rhombohedral Li2TaNbO6 (R3, rhombohedral), R3 order with 40% unlike pairs; PBEsol (remark: doubtful: it includes the strain energy of another functional's geometry); configurational energy relative to the ordered R3 structure containing 70% unlike pairs 107.2 meV atom⁻¹
Li2NbBiO6 (R3), R3 order with 40% unlike pairs; PET-OMAD-S (machine-learned potential); configurational energy relative to the ordered R3 structure containing 70% unlike pairs 67.30 meV atom⁻¹